DFT results

GGA-PBE run on AuIn2Sn2 (space group C2/m) finished: average volume per atom = 25.7 Å3/atom
HSE06@PBE run on HfSiC2 (space group P63mc), (11-20) surface, 6.7 Å film finished: E_vac − E_CBM = 2.40 eV
r²SCAN+rVV10 run on Mg4PBr5 (space group P-62m, #189), (10-10) slab, thickness t = 6.8 Å finished: ionization potential (IP) = 5.95 eV
GGA-PBEsol run on LiWO3 (space group R-3c, #167) finished: enthalpy of formation = -2.18 eV atom⁻¹
HSE06@PBE run on In3Al2P3As2 (space group Cm, #8) finished: calculated largest gap near EF = 1.691 eV, calculated HOMO-LUMO energy gap ΔEHL = 1.691 eV
GGA-PBE run on Nb2W3 (space group Fmmm), (010) surface, 4.5 Å film finished: density of states N(E) averaged over approximately EF ± 0.2 eV = 1.202 states/eV per atom
GGA-PBEsol run on CdMgSSe (space group P3m1, #156), (11-20) slab, thickness t = 4.2 Å finished: E_vac − E_CBM = 3.59 eV
GGA-PBEsol run on ordered Zr0.75Ti0.25C (space group Pm-3m, #221), neutral C vacancy (next to 6 Zr), 32-atom supercell finished: density of states N(E) averaged over approximately EF ± 0.4 eV = 0.208 states/eV per atom
GGA-PBEsol run on wurtzite InSb (space group P6_3mc, #186), (10-10) slab, thickness t = 12.0 Å finished: surface formation energy = 0.38 J/m²
PBE+D3(BJ) run on CdZnSSe (space group R3m, #160), (11-20) slab, thickness t = 6.1 Å finished: ionization potential (IP) = 5.79 eV
rev-vdW-DF2 run on Hf2TaW2C5 (space group C2/m) finished: calculated energy band gap = 0.00 eV
PET-MAD-S 1.6 (machine-learned potential) run on Na3Sc3Ag6AsP5 (space group P3, #143) finished: average volume per atom = 18.5 Å3/atom
DFT-LDA run on Ti3CN2 (space group C2/m), (100) surface, 9.0 Å film finished: density of states N(E) averaged over approximately EF ± 0.2 eV = 0.427 states/eV per atom
DFT-LDA run on ZrMo2O8 (space group P-3m1, #164), 2D sheet, thickness of 2 layers finished: harmonic mean of the directional hole effective masses = 4.765 mₑ
PBE+D3(BJ) run on CdHfCl6 (space group R3, #146), 2D sheet, thickness of 2 layers finished: cleavage energy Ecl = 0.18 J/m²
PET-OMAD-S (machine-learned potential) run on NaCl-type KH finished: GH = 10.78 GPa, E_Hill = 25.75 GPa, elastic tensor component C11 = 30.97 GPa, elastic tensor component C12 = 5.63 GPa, elastic tensor component C44 = 9.67 GPa, Hill-averaged Poisson ratio = 0.195
GGA-PBEsol run on chalcopyrite AgInSe2 (space group I-42d, #122), neutral In vacancy, 32 atoms per supercell, pure elements as reference finished: defect formation energy = 3.29 eV
r²SCAN run on PtNiSi2 (space group Pmc2_1, #26), (010) slab, thickness t = 11.5 Å finished: density of states N(E) averaged over approximately EF ± 0.2 eV = 0.481 states/eV per atom
GGA-PBEsol run on W2NbMoGe2Si6 (space group Pm, #6) finished: enthalpy of formation = -0.42 eV atom⁻¹
optB88-vdW run on HfSnS2Se2 (space group Pm), sheet, 1 layer finished: cleavage energy Ecl = 0.37 J/m²
GGA-PBEsol run on PtGe2 (space group Pnnm, #58), (010) slab, thickness t = 12.4 Å finished: density of states N(E) averaged over approximately EF ± 0.2 eV = 0.436 states/eV per atom
SevenNet-0 (machine-learned potential) run on Cd3F2BrCl3 (space group Fmm2, #42) finished: average volume per atom = 29.2 Å3/atom
GGA-PBEsol run on LiGaSe2 (space group I-42d, #122) finished: Debye temperature from elastic constants = 231.2 K
MACE-MPA-0+D3(BJ) (machine-learned potential) run on ordered GaTe0.25Se0.75 (space group Cm, #8) finished: average volume per atom = 25.7 Å3/atom